First-principles data

We ran HSE on the (101) surface of Cs2SCl4Br2 (I4/mmm) (11.9 Å film) and found that its average nearest-neighbor distance is 2.645 Å, its geometric slab thickness excluding atomic radii is 9.200 Å and its smallest interatomic separation is 2.280 Å.
When MoCo₂(001) surface (Cmcm) (film thickness 4.1 Å) is calculated with GGA-PBEsol, the average nearest-neighbor distance is 2.415 Å, the geometric slab thickness excluding atomic radii is 2.538 Å and the smallest interatomic separation is 2.404 Å.
When V₄Pd(010) surface (Fmmm) (film thickness 8.5 Å) is calculated with r²SCAN, the average nearest-neighbor distance is 2.518 Å, the geometric slab thickness excluding atomic radii is 6.631 Å and the smallest interatomic separation is 2.460 Å.
We ran r²SCAN on the (010) surface of Zr2CoSi2 (C2/m) (7.7 Å film) and found that its average nearest-neighbor distance is 2.430 Å, its geometric slab thickness excluding atomic radii is 6.274 Å and its smallest interatomic separation is 2.167 Å.